{"formula": "regular Si-Si bond + 2 Cl, SiO₂/Si(001) interface, model 2", "case": "1.9 Å deep in Si, measured from interface 1", "xc": "HISS", "remark": "one site in one model; its depth differs with its charge; not checked against measurements", "E_bind(2 Cl) referenced to free atoms, positive for binding, q = 0 for both initial and final states [eV]": 4.06, "energy released on binding 2 free Cl atoms, E_F = E_VBM of Si [eV]": 4.06, "binding energy vs. 2 free Cl atoms (bound if > 0), Fermi energy at the centre of the Si gap [eV]": 4.06, "binding energy relative to 2 free Cl atoms (positive if bound), Fermi level at the CBM of Si [eV]": 4.06}